Computed values

compound, symmetry, system, theory, remark, result
AgF, P63/mmc, "neutral F interstitial, 36-atom cell, F-rich", r²SCAN+D4, -, defect formation energy -0.61 eV
Mn6CN2, P-31m, -, MACE-MPA-0 (machine-learned potential), -, elastic constant C44 97.66 GPa; Poisson's ratio (Hill average) 0.150; longitudinal speed of sound in a polycrystal 5.468 km/s; transverse speed of sound in a polycrystal 3.510 km/s; elastic Debye temperature 540.5 K
IrGe4, P3121, "Ca substituting for Ir, 1 in 6", r2SCAN, -, mean distance from the doped site to its 8 nearest neighbours 3.176 Å; change in volume per atom 5.015 %
ferroelectric LiNbO3, R3c, "Pt substituting for Nb, 1 in 8", vdW-DF-C09, doubtful: it includes the strain energy of another functional's geometry, substitution energy 9.14 eV
Y8CSe3S4, R-3m, "neutral yttrium vacancy (next to 3 S and 3 Se), 32-atom supercell", PBEsol, -, density of states within about 0.4 eV of the Fermi level 0.333 states/eV per atom
IrCoNi2Al4, R-3m, "Pd substituting for Ir, 1 in 4", PET-OMat-S (machine-learned potential), -, substitution energy 0.21 eV
ScWF6, Fm-3m, "neutral interstitial lithium atom, relative to the pure elements, supercell of 32 atoms", mBEEF, doubtful: it includes the strain energy of another functional's geometry, defect formation energy 0.64 eV
PbSn4S5, I4, "neutral tin on the sulfur site (next to 1 Pb and 5 Sn), relative to the pure elements, supercell of 30 atoms", HSE06, doubtful: it includes the strain energy of another functional's geometry, defect formation energy 1.85 eV
RbBC4N4, I41/a, "neutral Rb vacancy, 40-atom cell", TASK, -, calculated widest gap near the Fermi level 7.103 eV; calculated gap between filled and empty levels 0.000 eV
InAlPAs(100) surface, Pmn21, 4.1 Å slab, WC, -, electron affinity 3.77 eV
MnFe3Ni(11-20) surface, R3m, 4.8 Å slab, PBEsol, doubtful, work function 4.24 eV
Y2Ni3Cu, P63/mmc, -, PET-OMat-S (machine-learned potential), -, bulk modulus 109 GPa
SnTiNb2S8, -, "neutral sulfur vacancy (site 7 of 8) in a sheet, relative to the pure elements, supercell of 36 atoms", PBEsol, -, defect formation energy 1.76 eV
V4MoMn5, P4/mmm, "(110) surface, 4.0 Å film", r²SCAN+rVV10, -, work function 4.72 eV
Mg4RhCu3, P4/mmm, "neutral rhodium on the copper site (site 1 of 3), 32-atom supercell", HSE06, -, density of states within about 0.4 eV of the Fermi level 0.324 states/eV per atom
Zr6PdSe2(10-10) surface, P-62m, 12.9 Å slab, HISS, doubtful: it includes the strain energy of another functional's geometry, surface energy 1.36 J/m2